Calculated properties

NbSSe, sheet | rSCAN (remark: doubtful) | work function 6.02 eV
CdSiSeTe2, 2D form | DFT-LDA (remark: doubtful) | work function 4.85 eV
TaSTe, 2D form, bilayer, parallel stacking, S over Ta | r2SCAN meta-GGA (remark: doubtful) | work function 4.22 eV
titanium disulfide (TiS2), 2D form, bilayer, parallel stacking, S over Ti | PBE+D3(BJ) | work function 5.82 eV
TaSSe, sheet | r2SCAN meta-GGA (remark: doubtful) | work function 5.83 eV
NbSeTe, 2D form | DFT-LDA (remark: doubtful) | work function 5.22 eV
TlGaSeTe, 2D form, bilayer, one layer rotated by 180°, Te directly above Ga | DFT-LDA (remark: doubtful) | work function 4.69 eV
silicon (Si), 2D form, bilayer, parallel stacking, Si above a hollow site | r²SCAN+rVV10 | work function 5.06 eV
InBiPBr, 2D form, bilayer, one layer rotated by 180°, Bi directly above P | r²SCAN+D3(BJ) (remark: doubtful) | work function 5.05 eV
yttrium monochloride (YCl), 2D form | DFT-LDA | work function 5.03 eV
tantalum diselenide (TaSe2), 2D form, bilayer, 180° twist, Se above a hollow site | DFT (PBEsol) | work function 5.47 eV
indium(III) telluride (In2Te3), 2D form | DFT-LDA | work function 5.50 eV
GeSb2Se4, 2D form, bilayer, parallel stacking, Se over Sb | rev-vdW-DF2 (remark: doubtful) | work function 4.71 eV
tantalum disulfide (TaS2), 2D form, bilayer, parallel stacking, S above a hollow site | optB86b-vdW | work function 6.10 eV
ScGe2SbS5, sheet, two layers, turned 180°, S over S | rVV10 (remark: doubtful) | work function 6.67 eV
HfSeTe, 2D form | DFT (PBE) | work function 4.77 eV
InPN2, sheet, two layers, parallel, N over In | PBE+D3(BJ) (remark: doubtful) | work function 4.16 eV
carbon (C), 2D form, bilayer, parallel stacking, C above a hollow site | MS2 (remark: doubtful) | work function 4.07 eV
VTe2, sheet | PW91 | work function 4.56 eV
cobalt ditelluride (CoTe2), 2D form | DFT (PBEsol) | work function 4.98 eV
VTeSe, 2D form, bilayer, parallel stacking, Se above a hollow site | PBE+D3(BJ) (remark: doubtful) | work function 4.76 eV
Cr2S2Se, sheet, two layers, parallel, S over S | DFT-LDA | work function 5.22 eV
cobalt(II) iodide (CoI2), 2D form, parallel bilayer, I-on-I stacking | rev-vdW-DF2 | work function 4.79 eV
titanium diselenide (TiSe2), 2D form, 2L, θ = 0°, Se aligned over a deeper Se atom | DFT-LDA | work function 5.65 eV
FeI2, sheet | HSEsol (remark: doubtful: this k-mesh is coarse for a metal) | work function 5.21 eV
PtClBr, 2D form, parallel bilayer, Br-on-Br stacking | PW91 (remark: doubtful) | work function 5.35 eV
CrPI, 2D form, bilayer, parallel stacking, P above a hollow site | rev-vdW-DF2 (remark: doubtful) | work function 4.60 eV
Pt2STe, sheet, two layers, parallel, S over Pt | RPBE (remark: doubtful) | work function 4.40 eV
SbGaSe2Te, 2D form, bilayer, one layer rotated by 180°, Se directly above Sb | PBE+D3(BJ) (remark: doubtful) | work function 4.18 eV
ZrTiBr2, sheet, two layers, parallel, Br over Ti | DFT-LDA (remark: doubtful) | work function 4.41 eV
InAlO3, 2D form, bilayer, one layer rotated by 180°, O directly above Al | PBE+D3(BJ) (remark: doubtful) | work function 7.91 eV
cobalt dioxide (CoO2), 2D form, 2L, θ = 0°, O aligned over a deeper O atom | rev-vdW-DF2 | work function 7.93 eV